Q: What does anisotropic Eliashberg theory in r2SCAN give for SrZn2Al2 (space group I4/mmm)?
A: The Tc (anisotropic Eliashberg, r2SCAN) is 0.0 K.

Q: What does anisotropic Eliashberg theory in r2SCAN give for Ru1 Sc2 Zn1 (space group No. 225)?
A: The Tc (anisotropic Eliashberg, r2SCAN) is 0.0 K.

Q: What does anisotropic Eliashberg theory in r2SCAN give for N2 Ti1 Zr1 (space group No. 166)?
A: The Tc (anisotropic Eliashberg, r2SCAN) is 13.7 K.

Q: What does anisotropic Eliashberg theory in r2SCAN give for Al2 Li1 Zn1 (space group No. 123)?
A: The Tc (anisotropic Eliashberg, r2SCAN) is 0.5 K.